Computed values

FeMo₅Co [Amm2]
functional: MACE-MPA-0 (machine-learned potential)
remark: doubtful: the cell and its end members may not have kept one structure
energy of mixing ΔE_mix (reference states: Fe₆Co and Mo₆Co, both in space group I4/mmm): 100.7 meV/atom